{"compound": "Co2NiCu3(11-20)", "space_group": "P3m1", "system": "7.4 Å film", "method": "SCAN+rVV10", "net spin moment [μB/atom]": 0.7}
{"compound": "Mn2Au3Al", "space_group": "P4mm", "method": "optB88-vdW", "net spin moment [μB/atom]": 1.4}
{"compound": "B19 TiAu(100)", "space_group": "Pmma", "system": "18.4 Å film", "method": "r²SCAN", "net spin moment [μB/atom]": 0.6}
{"compound": "Rb2VF2Cl4(110)", "space_group": "C2/m", "system": "16.8 Å film", "method": "LDA+U", "net spin moment [μB/atom]": 0.1}
{"compound": "Hf2WTiO8", "space_group": "Imm2", "method": "BLYP", "net spin moment [μB/atom]": 0.2}
{"compound": "Co2Pt2Ni3(11-20)", "space_group": "R3m", "system": "3.9 Å film", "method": "r²SCAN", "net spin moment [μB/atom]": 1.1}
{"compound": "Ba2CaRuO6", "space_group": "Fm-3m", "method": "GGA-PBEsol", "remark": "not the ground state", "net spin moment [μB/atom]": 0.2}
{"compound": "VPtSSe3", "space_group": "Cm", "system": "atomically thin sheet, 2 layers", "method": "rVV10", "net spin moment [μB/atom]": 0.2}
{"compound": "V2AgO6", "space_group": "P-1", "method": "PBEsol+SOC", "net spin moment [μB/atom]": 0.1}
{"compound": "Zr2FeRuCo8", "space_group": "P-4m2", "method": "SOGGA11", "net spin moment [μB/atom]": 1.2}
{"compound": "Ni3CuAl3(11-20)", "space_group": "R3m", "system": "4.0 Å film", "method": "r²SCAN", "net spin moment [μB/atom]": 0.3}
{"compound": "BaMnFeAs2(100)", "space_group": "I-4m2", "system": "5.9 Å film", "method": "HSE03", "net spin moment [μB/atom]": 1.3}
{"compound": "FeNi2", "system": "(001) slab, about 9 Å thick", "method": "EV93", "net spin moment [μB/atom]": 1.4}
{"compound": "FeMo3B4", "space_group": "Pm", "method": "HISS", "net spin moment [μB/atom]": 0.5}
{"compound": "BaMnWO6", "space_group": "P312", "method": "HSE", "net spin moment [μB/atom]": 0.3}
{"compound": "CoNiCu2(11-20)", "space_group": "P-6m2", "system": "3.7 Å film", "method": "HSE", "remark": "doubtful: the cells may be in different spin or electronic states, so their differences needn't come from the stated change", "net spin moment [μB/atom]": 0.7}
{"compound": "MoInO4(001)", "space_group": "P21/c", "system": "3.6 Å film", "method": "HSEsol", "net spin moment [μB/atom]": 0.2}
{"compound": "Co2Pt(001)", "space_group": "I41/amd", "system": "5.5 Å film", "method": "PBEsol+SOC", "remark": "doubtful", "net spin moment [μB/atom]": 1.4}
{"compound": "Mn2Ga2Si", "system": "(0001) slab, about 10 Å thick (on the ordered crystal's own axes), with Al for the outermost Ga", "method": "DFT-LDA", "net spin moment [μB/atom]": 0.7}
{"compound": "FePd3Cu", "space_group": "Cmcm", "method": "HSE", "net spin moment [μB/atom]": 0.9}
{"compound": "Pt2Cu", "system": "(0001) slab, about 13 Å thick, with Ni for the outermost Pt", "method": "r²SCAN", "remark": "doubtful", "net spin moment [μB/atom]": 0.2}
{"compound": "UCu2Ge2(100)", "space_group": "I4/mmm", "system": "6.0 Å film", "method": "BEEF-vdW", "net spin moment [μB/atom]": 0.6}
{"compound": "rutile VO2", "space_group": "P42/mnm", "system": "(101) surface, 11.9 Å film", "method": "r²SCAN", "net spin moment [μB/atom]": 0.3}
{"compound": "ZnVO3", "space_group": "Cmcm", "method": "r2SCAN+rVV10", "net spin moment [μB/atom]": 0.2}
{"compound": "MnFe2Co3", "space_group": "Cmmm", "method": "HSE", "net spin moment [μB/atom]": 2.5}
{"compound": "GeTiSe3", "space_group": "R-3", "method": "r2SCAN+rVV10", "net spin moment [μB/atom]": 0.1}
{"compound": "RhNi3", "space_group": "Pm-3m", "method": "r2SCAN+rVV10", "net spin moment [μB/atom]": 0.9}
{"compound": "TiV7O16", "space_group": "P1", "method": "HSE", "net spin moment [μB/atom]": 0.3}
{"compound": "GdCuOSe", "space_group": "P4/nmm", "system": "(100) surface, 3.9 Å film", "method": "LDA+U+SOC", "net spin moment [μB/atom]": 1.7}
{"compound": "CoNi2", "system": "(001) slab, about 12 Å thick ({111} on the underlying cubic axes), with Pt for the outermost Ni", "method": "GGA-PBEsol", "net spin moment [μB/atom]": 0.9}
{"compound": "Cr5NiS8", "space_group": "P-1", "method": "vdW-DF-cx", "remark": "not the ground state", "net spin moment [μB/atom]": 0.8}
{"compound": "Fe3Pt2(101)", "space_group": "I4/mmm", "system": "7.9 Å film", "method": "WC", "net spin moment [μB/atom]": 2.0}